Computed values

Task: estimate the DD-PBE0 on HSE06 geometries result for B on Si's site next to Se on Si's site in diamond cubic Si [Fd-3m] (charge 0, spin 1/2, about Cs symmetry, nucleus: Si with 4 Si at 2.36 Å, 8.07 Å from the atom with the most spin, mean of 2 alike) (remark: probably depends on the cell's size; the isotropic part lacks core polarization).
Answer: Fermi-contact hyperfine coupling a for silicon-29 -13.4 MHz and anisotropic ²⁹Si hyperfine constant b (A∥ = a + 2b) -0.34 MHz

Q: What does PBEsol on HSE06 geometries give for N on C's site next to S on C's site in 4H-SiC [P63mc] (4H polytype, charge 0, spin 1/2, on the hexagonal site of C and the quasi-cubic site of C, about Cs symmetry, nucleus: Si with 3 C at 1.84 Å and 1 S at 2.33 Å, with the most spin) (remark: probably depends on the cell's size; the isotropic part lacks core polarization)?
A: The Fermi-contact hyperfine coupling a for silicon-29 is -59.3 MHz and the anisotropic ²⁹Si hyperfine constant b (A∥ = a + 2b) is -21.1 MHz.